Pd2SiGe [No. 14], 2/2 superlattice
functional: PET-OMAD-S (machine-learned potential)
heat of formation: -0.6 eV per atom

TaSbNb2C2S2 [No. 25], 1/1 superlattice
functional: DFT-PBEsol
heat of formation: -0.4 eV per atom

Sb2STeI2 [No. 31]
functional: PBE+D3(BJ)
heat of formation: -0.4 eV per atom

Pb4C2SiGe [No. 6], 2/2 superlattice
functional: WC
heat of formation: 1.1 eV per atom

half-Heusler CoMnSb
functional: DFT (r2SCAN)
remark: doubtful: it includes the strain energy of another functional's geometry
heat of formation: -0.2 eV per atom

MoTe2, ultrathin sheet
functional: DFT (r2SCAN)
remark: doubtful: it includes the strain energy of another functional's geometry
heat of formation: -0.3 eV per atom

Ga4P2AsSb [No. 8]
functional: DFT-PBEsol
heat of formation: -0.3 eV per atom

NiCoSSe [No. 156], 1/1 superlattice
functional: DFT-PBEsol
heat of formation: -0.3 eV per atom

SnS2, sheet
functional: rVV10
remark: doubtful: it includes the strain energy of another functional's geometry
heat of formation: -0.4 eV per atom

Sn4CuAgNiCo [No. 6], 2/2 superlattice
functional: PW91
remark: doubtful: it includes the strain energy of another functional's geometry
heat of formation: -0.1 eV per atom

FeSeS [P2/m], 1 + 1 superlattice
functional: DFT-PBEsol
heat of formation: -0.5 eV per atom

TaAgO3 [No. 167]
functional: AM05
remark: doubtful: it includes the strain energy of another functional's geometry
heat of formation: -2.0 eV per atom

Ti2Ta3Hf3 [No. 47], 1/1 superlattice
functional: MACE-MPA-0 (machine-learned potential)
remark: doubtful: it relaxed to a cell whose proportions differ from the given one's by over 8%
heat of formation: 0.1 eV per atom

Bi2SnInCu2Pd2 [No. 156], 1/1 superlattice
functional: DFT-PBEsol
heat of formation: -0.2 eV per atom

ScLuLa6 [No. 25], 2/2 superlattice
functional: MACE-MPA-0 (machine-learned potential)
heat of formation: 0.0 eV per atom

Zr2GeSiO8 [No. 6]
functional: DFT (r2SCAN)
remark: doubtful: it includes the strain energy of another functional's geometry
heat of formation: -2.9 eV per atom

AlCuNi [No. 156]
functional: DFT (r2SCAN)
remark: doubtful: it includes the strain energy of another functional's geometry
heat of formation: -0.1 eV per atom

TiMoSe2S2 [P3m1], 4 + 4 superlattice
functional: rev-vdW-DF2
heat of formation: -1.0 eV per atom

Ge4S2TeSe [No. 6], 2/2 superlattice
functional: DFT (LDA)
remark: doubtful: it includes the strain energy of another functional's geometry
heat of formation: -0.2 eV per atom

HfGeO4 [No. 65]
functional: DFT-PBEsol
heat of formation: -2.6 eV per atom

SnCsP [No. 186]
functional: DFT-PBEsol
heat of formation: -0.4 eV per atom

NbTaSrLi2O7 [No. 123], 2/2 superlattice
functional: DFT-PBEsol
heat of formation: -2.8 eV per atom

WNbS3Te [No. 156], 1/1 superlattice
functional: rev-vdW-DF2
heat of formation: -0.8 eV per atom

NbTaC2 [No. 150]
functional: PET-MAD-S 1.6 (machine-learned potential)
heat of formation: -0.3 eV per atom

InAgAu2 [No. 25]
functional: DFT-PBEsol
heat of formation: -0.1 eV per atom

Mo6WNb [No. 47], 1/1 superlattice
functional: DFT-PBE
heat of formation: -0.1 eV per atom

SnAuY [No. 186]
functional: DFT (r2SCAN)
heat of formation: -0.9 eV per atom

In2GaSb3 [P3m1]
functional: PET-OMat-S (machine-learned potential)
heat of formation: -0.1 eV per atom

YCaCsTe3 [No. 63]
functional: DFT-PBEsol
remark: doubtful: it includes the strain energy of another functional's geometry
heat of formation: -1.3 eV per atom

LaYGe4 [P6/mmm], 2 + 2 superlattice
functional: DFT-PBE
remark: doubtful: it includes the strain energy of another functional's geometry
heat of formation: -0.6 eV per atom

Cs2IBr [No. 123], 1/1 superlattice
functional: DFT-PBEsol
heat of formation: -1.8 eV per atom

L12 FeNi3 [No. 221]
functional: DFT-PBE
heat of formation: -0.1 eV per atom